Computed values

TM gives ZrMoN [P4/nmm] (+1% uniaxial strain along [110], other dimensions held) a calculated band-gap energy of 0.00 eV.
HSE06 predicts that La₂MgZnN [P4/mmm] (at a pressure of 3 GPa) has a calculated band-gap energy of 0.00 eV.